Computed values

r²SCAN predicts that Au4Si (001) (C222_1, no. 20) (3.9 Å thick film) has a density of states within about 0.2 eV of the Fermi energy of 0.274 states/eV per atom.
MS0 predicts that the (100) surface of HfNb2Si2 (P4/mbm) (13.6 Å film) has a density of states within about 0.2 eV of the Fermi energy of 0.585 states/eV per atom.
GGA-PBEsol gives NiAu5In4 (010) (C2/m, no. 12) (8.0 Å thick film) a density of states within about 0.2 eV of the Fermi energy of 0.385 states/eV per atom.
GGA-PBEsol gives the (10-10) surface of MgScPd4Ga2 (R-3m) (5.1 Å film) a density of states within about 0.2 eV of the Fermi energy of 0.476 states/eV per atom.
GGA-PBEsol gives the (0001) surface of Ba3Sr3Ca (P63/m) (3.4 Å film) a density of states within about 0.2 eV of the Fermi energy of 2.751 states/eV per atom.
r2SCAN+SOC gives the (101) surface of V4Ru4Ir5 (I4/m) (10.5 Å film) a density of states within about 0.2 eV of the Fermi energy of 0.930 states/eV per atom.
HSE predicts that Ta5Pt (C2/m) has a density of states within about 0.2 eV of the Fermi energy of 0.495 states/eV per atom.
SG4 gives the (110) surface of Pd2Au8Ag (C2/m) (7.8 Å film) a density of states within about 0.2 eV of the Fermi energy of 0.318 states/eV per atom.